DFT results

compound  symmetry  system  method  remark  defect formation enthalpy ΔH_f [eV]
Ge₁₁Si  No. 1  point defect Si(Ge)⁰ (site 3 of 11), 36-atom supercell, Si-rich conditions  PBEsol  -  0.04
hafnium titanium carbide (HfTiC₂)  No. 166  point defect Ti(Hf)⁰, pure-element reservoirs, 28-atom supercell  PET-OMat-S (machine-learned potential)  -  0.35
indium aluminum arsenide (In₅AlAs₆)  No. 8  point defect Alᵢ⁰, pure-element reservoirs, 36-atom supercell  r2SCAN+D3(BJ)-ATM  -  3.28
indium gallium aluminum phosphide (InGaAlP₃)  No. 156  point defect V(P)⁰ (next to 3 Al and 1 Ga), pure-element reservoirs, 36-atom supercell  PET-OMat-S (machine-learned potential)  -  3.77
Ga₄TeSe₂S  No. 156  point defect Ga(S)⁰, pure-element reservoirs, 32-atom supercell  PBE+D3(BJ)  doubtful  2.78
titanium niobium silicide (TiNbSi₄)  No. 38  point defect Nb(Ti)⁰, pure-element reservoirs, 30-atom supercell  AM05  doubtful: it includes the strain energy of another functional's geometry  0.55
SnSSe  P3m1  neutral Se vacancy (site 1 of 4), 36-atom cell, from the pure elements  PET-MAD-S 1.6+D3(BJ) (machine-learned potential)  -  1.57
CuAu-ordered GaAlN₂  -  point defect Liᵢ⁰, pure-element reservoirs, 32-atom supercell  PBEsol  -  2.12